{"formula": "amorphous InGaZnO4", "case": "O atom (bonded to 1 In and 3 Zn; 3.81 Å from the defect) at an O vacancy (charge +2; the missing O was bonded to 1 Ga and 2 Zn; nearest metals Zn at 1.9 Å, Ga at 2.1 Å, Zn at 2.6 Å, Zn at 2.8 Å and Zn at 3.3 Å)", "xc": "DFT (r2SCAN)", "remark": "such values missed their lab check; a learned potential made the glass", "C_Q(¹⁷O) [MHz]": 3.59, "η_Q": 0.83}
{"formula": "amorphous In-Ga-Zn oxide (In:Ga:Zn = 1:1:2)", "case": "O atom (bonded to 1 In and 3 Zn; 3.03 Å from the defect) at an O vacancy holding one H (charge +1; as H on metal; the missing O was bonded to 1 In, 1 Ga and 2 Zn; nearest metals Zn at 1.9 Å, Ga at 1.9 Å, In at 2.2 Å, Zn at 2.4 Å and In at 3.4 Å)", "xc": "HSE06 on r2SCAN geometries", "remark": "such values missed their lab check; a learned potential made the glass", "C_Q(¹⁷O) [MHz]": 4.59}
{"formula": "amorphous indium gallium zinc oxide with an atomic ratio of In:Ga:Zn = 3:1:2", "case": "O atom (bonded to 3 In and 1 Ga; 3.38 Å from the defect) at an O vacancy holding one H (charge -1; as H on metal; the missing O was bonded to 2 In, 1 Ga and 1 Zn; nearest metals Zn at 1.9 Å, Ga at 2.0 Å, In at 2.1 Å, In at 2.4 Å and Ga at 3.4 Å)", "xc": "DFT (r2SCAN)", "remark": "such values missed their lab check; a learned potential made the glass; it may ionize in a larger cell; metals trap two of the electrons, and in HSE06 such forms are almost never as stable as charge +1", "C_Q(¹⁷O) [MHz]": -2.96, "η_Q": 0.63}
{"formula": "amorphous In-Ga-Zn oxide (In:Ga:Zn = 2:1:2)", "case": "O atom (bonded to 1 In, 1 Ga and 1 Zn; 3.60 Å from the defect) at an O vacancy holding one H (charge -1; as H on metal; the missing O was bonded to 1 In, 1 Ga and 2 Zn; nearest metals Ga at 1.5 Å, In at 1.9 Å, Zn at 2.2 Å, In at 3.0 Å and In at 3.6 Å)", "xc": "LAK on r2SCAN geometries", "remark": "such values missed their lab check; a learned potential made the glass; metals trap two of the electrons, and in HSE06 such forms are almost never as stable as charge +1", "C_Q(¹⁷O) [MHz]": 4.45}
{"formula": "amorphous In-Ga mixed oxide with a molar In-to-Ga ratio of 3:1", "case": "O atom (bonded to 2 In and 1 Ga at 1.86 to 2.14 Å), quenched sample no. 2, free of defects", "xc": "HSE06 on r2SCAN geometries", "remark": "such values missed their lab check; a learned potential made the glass", "C_Q(¹⁷O) [MHz]": 4.69}
{"formula": "amorphous Ga-Zn oxide (Ga:Zn = 1:5)", "case": "O atom (bonded to 4 Zn; 3.81 Å from the defect) at interstitial H (charge -1; as H on metal; nearest metals Zn at 1.6 Å, Zn at 1.8 Å, Zn at 2.6 Å, Ga at 2.9 Å and Zn at 3.2 Å)", "xc": "HSE06 on r2SCAN geometries", "remark": "such values missed their lab check; a learned potential made the glass; usually not the lowest form at this charge", "C_Q(¹⁷O) [MHz]": 2.79}
{"formula": "amorphous indium gallium zinc oxide with an atomic ratio of In:Ga:Zn = 1:2:1", "case": "O atom (bonded to 3 Ga; 2.82 Å from the defect) at interstitial H (charge +1; as a hydroxyl; nearest metals Ga at 2.4 Å, Ga at 2.4 Å, Ga at 2.7 Å, Ga at 2.8 Å and Ga at 3.2 Å)", "xc": "LAK on r2SCAN geometries", "remark": "such values missed their lab check; a learned potential made the glass; includes a lasting rearrangement of the glass", "C_Q(¹⁷O) [MHz]": 4.58}
{"formula": "amorphous In-Ga-Zn oxide (In:Ga:Zn = 2:1:1)", "case": "O atom (bonded to 2 In, 1 Ga and 1 Zn at 1.91 to 2.24 Å), defect-free, quenched sample 1", "xc": "LAK on r2SCAN geometries", "remark": "such values missed their lab check; a learned potential made the glass", "C_Q(¹⁷O) [MHz]": 1.61}
{"formula": "amorphous indium gallium zinc oxide with an atomic ratio of In:Ga:Zn = 5:1:6", "case": "O atom (bonded to 1 In, 1 Ga and 2 Zn at 1.83 to 2.25 Å), quenched sample no. 2, free of defects", "xc": "LAK on r2SCAN geometries", "remark": "such values missed their lab check; a learned potential made the glass", "C_Q(¹⁷O) [MHz]": 4.24}
{"formula": "amorphous In-Ga mixed oxide with a molar In-to-Ga ratio of 1:1", "case": "O atom (bonded to 3 In and 1 Ga at 1.90 to 2.29 Å), quenched sample no. 1, free of defects", "xc": "LAK on r2SCAN geometries", "remark": "such values missed their lab check; a learned potential made the glass; the sign means little, as η is near 1", "C_Q(¹⁷O) [MHz]": -0.53}
{"formula": "amorphous In-Zn mixed oxide with a molar In-to-Zn ratio of 1:1", "case": "O atom (bonded to 3 In and 1 Zn; 3.22 Å from the defect) at an O vacancy (charge +2; the missing O was bonded to 3 In and 1 Zn; nearest metals Zn at 2.1 Å, In at 2.4 Å, In at 2.6 Å, In at 2.7 Å and Zn at 2.8 Å)", "xc": "LAK on r2SCAN geometries", "remark": "such values missed their lab check; a learned potential made the glass", "C_Q(¹⁷O) [MHz]": -2.03}
{"formula": "In2O3 with an amorphous structure", "case": "O atom (bonded to 4 In at 2.07 to 2.25 Å), quenched sample no. 2, free of defects", "xc": "DFT (r2SCAN)", "remark": "such values missed their lab check; a learned potential made the glass", "C_Q(¹⁷O) [MHz]": 3.07, "η_Q": 0.60}
{"formula": "amorphous indium gallium zinc oxide with an atomic ratio of In:Ga:Zn = 1:3:2", "case": "O atom (bonded to 2 In and 1 Ga; 3.00 Å from the defect) at interstitial H (charge -1; as a hydroxyl; nearest metals Zn at 2.6 Å, Ga at 2.6 Å, Ga at 2.7 Å, In at 3.3 Å and In at 3.3 Å)", "xc": "DFT (r2SCAN)", "remark": "such values missed their lab check; a learned potential made the glass; metals trap two of the electrons, and in HSE06 such forms are almost never as stable as charge +1", "C_Q(¹⁷O) [MHz]": 5.17, "η_Q": 0.29}
{"formula": "amorphous indium gallium zinc oxide with an atomic ratio of In:Ga:Zn = 2:3:1", "case": "O atom (neighbours Ga at 1.85 Å (which has 4 O), In at 2.09 Å (5 O), In at 2.17 Å (5 O); 2.74 Å from the defect) at an O vacancy holding one H (charge -1; as H on metal; the missing O was bonded to 2 In, 1 Ga and 1 Zn; nearest metals In at 1.5 Å, In at 1.8 Å, In at 2.6 Å, In at 2.8 Å and Ga at 3.4 Å)", "xc": "DFT (r2SCAN)", "remark": "such values missed their lab check; a learned potential made the glass; metals trap two of the electrons, and in HSE06 such forms are almost never as stable as charge +1", "C_Q(¹⁷O) [MHz]": 5.77, "η_Q": 0.25}
{"formula": "amorphous Ga2O3", "case": "O atom (bonded to 3 Ga; 3.35 Å from the defect) at interstitial H (charge -1; as a hydroxyl; nearest metals Ga at 2.4 Å, Ga at 2.7 Å, Ga at 2.8 Å, Ga at 2.9 Å and Ga at 3.1 Å)", "xc": "HSE06 on r2SCAN geometries", "remark": "such values missed their lab check; a learned potential made the glass; metals trap two of the electrons, and in HSE06 such forms are almost never as stable as charge +1", "C_Q(¹⁷O) [MHz]": 6.22}